Simulation summary

harmonic transition-state theory on rev-vdW-DF2 predicts that the reaction SiH3CH3* → SiH2CH3* + H* on Si-terminated Mo3Si(110) precovered with 17.0 O per nm² (1.35 nm² cell) (remark: this method missed its lab check on clean surfaces' barriers; the surface itself rearranges; the layer rearranges into a lower form than its reference; it may split as it lands; the layer has a lower arrangement that the search missed; counts from the reactant's rearranged layer; the top may be too high, as its layer is in a higher form than the reactant's; the search may have missed a lower arrangement of the layer; may include a further rebuilding of the surface) has a log10 of the forward rate constant in s⁻¹ (200 °C) of 2.8, a log10 of the forward rate constant in s⁻¹ (300 °C) of 4.5 and a log10 of the forward rate constant in s⁻¹ (400 °C) of 5.7.

HSE gives Ga on Mg's site next to Sc on Mg's site in MgO [Fm-3m] (charge +1, spin 1/2, about C2v symmetry) (remark: this charge is never the stable one) a net spin on all the Ga atoms of 0.41 electrons, a net spin on all the Mg atoms of 0.07 electrons, a net spin on all the O atoms of 0.52 electrons and a net spin on all the Sc atoms of 0.00 electrons.

r²SCAN gives Al₂Pt [Fm3̄m, cubic] (fluorite-type structure, in hydrostatic tension) (remark: past the first instability in r2SCAN) a hydrostatic tensile stress (at 12% mean linear strain) of 22.1 GPa, a hydrostatic tensile stress (at 14% mean linear strain) of 22.3 GPa, a hydrostatic tensile stress (at 16% mean linear strain) of 22.1 GPa and a hydrostatic tensile stress (at 18% mean linear strain) of 21.4 GPa.

r2SCAN on HSE06 geometries predicts that a pair made of carbon-site oxygen and silicon-site gallium in 4H-SiC (4H polytype, charge 0, spin 1/2, on the hexagonal site of Si and the quasi-cubic site of C, about C1 symmetry, nucleus: C with 4 Si at 1.88 to 1.89 Å, 4.6 Å from the atom with the most spin) has a net spin on the atom (in its Voronoi cell) of 0.015 electrons.